DFT results

RPBE on rescaled r2SCAN geometries gives B trapped at a vacancy in Ir [Fm-3m] (remark: not checked against measurements) a base-10 logarithm of the number of vacancies per host atom needed to bind half of the boron atoms at 100 °C of -13.9, a base-10 logarithm of the number of vacancies per host atom needed to bind half of the boron atoms at 400 °C of -8.2 and a base-10 logarithm of the number of vacancies per host atom needed to bind half of the boron atoms at 800 °C of -5.6. r2SCAN predicts that B trapped at a vacancy of W in WSi2 [I4/mmm] (remark: not checked against measurements) has a base-10 logarithm of the number of vacancies per host atom needed to bind half of the boron atoms at 100 °C of -12.0, a base-10 logarithm of the number of vacancies per host atom needed to bind half of the boron atoms at 400 °C of -7.1 and a base-10 logarithm of the number of vacancies per host atom needed to bind half of the boron atoms at 800 °C of -4.9. PBEsol on rescaled r2SCAN geometries predicts that B trapped at a vacancy of Ti in Ti2AlC [P63/mmc] (remark: not checked against measurements; the lone vacancy reconstructs, with one Al atom moved from its own site to a site of Ti) has a base-10 logarithm of the number of vacancies per host atom needed to bind half of the boron atoms at 100 °C of -12.0, a base-10 logarithm of the number of vacancies per host atom needed to bind half of the boron atoms at 400 °C of -6.4 and a base-10 logarithm of the number of vacancies per host atom needed to bind half of the boron atoms at 800 °C of -3.8.